Computed values

an N vacancy near the interface of Si3N4 on Si(001) (2.1 Å into the amorphous Si3N4 from interface 1) was studied in HSE06 (remark: one site in one model; a lower state of another sort isn't counted; this method missed its lab check), where its E(+1/0) − E_V, with E_V of Si equals 0.59 eV.
Within r2SCAN, P on Si's site with added H near the interface of HfO2/SiO2 on Si(001) (interface 1 (SiO2 on the upper Si(001) face), 7.2 Å into the Si) (remark: one site in one model; the passivant doesn't stay bonded at the defect; the same calculation in HSE06 missed its lab check) is found to have an E(+2/0) − E_V, with E_V of Si of 0.11 eV.
a Si vacancy near the interface of Si2N2O on Si(001) (2.3 Å into the Si from interface 1, at a site bonded to 4 Si) was studied in HISS (remark: one site in one model; one charge is only metastable; a nearby site is lower; a lower state of another sort isn't counted; not converged with the cell's size; the same calculation in HSE06 missed its lab check), where its E(-1/-2) − E_V, with E_V of Si equals 1.60 eV.
an O vacancy with added H near the interface of HfO2 on Si(001) (2.7 Å into the amorphous HfO2 from interface 1, the upper (001) face of Si against HfO2) was studied in r2SCAN (remark: one site in one model; the passivant doesn't stay bonded at the defect; a nearby site is lower; a lower state of another sort isn't counted; includes a wider rearrangement of the stack; its depth differs with its charge; the same calculation in HSE06 missed its lab check), where its E(+3/+1) − E_V, with E_V of Si equals 0.12 eV.
Within HSE06, H_i close to the Si(111)–SiO2 boundary (on the a-SiO2 side, 0.8 Å from interface 2, bonds: 1 O at charge +1, 1 Si at charge -1) (remark: one site in one model; a metastable level; its rebonding leaves an atom further out short of a bond; this method missed its lab check) is found to have an E(+1/0) − E_V, with E_V of Si of 0.74 eV, a distance of the (+1/0) trap level below E_C of Si of 0.39 eV, a +1/0 trap level above the valence band edge of amorphous SiO2 of 4.38 eV, an E_CBM(a-SiO2) − ε(+1/0) of 3.10 eV, an E(0/-1) − E_V, with E_V of Si of 0.73 eV and a distance of the (0/-1) trap level below E_C of Si of 0.39 eV.
a substitutional As at the Si of a dangling bond backed by two N and one O, close to the interface between a Si4O5N2 overlayer and Si(001) (distance from interface 1 into the amorphous Si4O5N2: 1.9 Å) was studied in HSE06 (remark: one site in one model; one charge is only metastable; this method missed its lab check), where its E(0/-1) − E_V, with E_V of Si equals 2.15 eV.
Within HISS, interstitial H near the interface of Hf0.5Zr0.5O2/SiO2 on Si(001) (at 0.6 Å from interface 2 into a-SiO2 (first a-SiO2/Hf0.5Zr0.5O2 interface), q = +1: bonded to 1 O, q = -1: bonded to 1 Hf) (remark: one site in one model; its depth differs with its charge; the same calculation in HSE06 missed its lab check) is found to have an E(+1/-1) − E_V, with E_V of Si of 0.64 eV.
Within TASK, an O vacancy near the interface of ZrO2/SiO2 on Si(001) (2.3 Å into the amorphous SiO2 from interface 3, the second interface of SiO2 with ZrO2, at a site bonded to 2 Si) (remark: one site in one model; one charge is only metastable; not converged with the cell's size; the same calculation in HSE06 missed its lab check) is found to have an E(+1/0) − E_V, with E_V of Si of -1.47 eV.
Within HISS, a Si vacancy near the interface of Al2O3 on Si(001) (4.6 Å into the Si from interface 1, the upper (001) face of Si against Al2O3, at a site bonded to 4 Si) (remark: one site in one model; a metastable level in HSE06; the defect moves or rebonds away from this site; a nearby site is lower; a lower state of another sort isn't counted; includes a wider rearrangement of the stack; not converged with the cell's size; the same calculation in HSE06 missed its lab check) is found to have an E(-1/-2) − E_V, with E_V of Si of 0.67 eV.
Fe on Si's site near the interface of pseudomorphic Si0.75Ge0.25 on Si(001) (2.1 Å inside the Si0.75Ge0.25 layer from interface no. 1, 4-fold Si coordination) was studied in HSE06 (remark: one site in one model), where its E(-1/-2) − E_V, with E_V of Si equals 1.14 eV and its distance of the (-1/-2) trap level below E_C of Si equals -0.01 eV.